ordered ZnSe0.5S0.25Te0.25 (Pm) | r²SCAN | hole mass (harmonic mean over directions): 0.314 m_e | highest zone-centre vibration of the computed cell: 288.5 cm⁻¹
ordered FrZn0.5Cd0.5I3 (P-3m1) | HLE16 | hole mass (harmonic mean over directions): 1.686 m_e
KAgGeCl6 (F-43m) | r2SCAN+rVV10 (remark: doubtful) | hole mass (harmonic mean over directions): 1.340 m_e
Sr2MgPbS4 (P2/m) | r²SCAN | hole mass (harmonic mean over directions): 0.604 m_e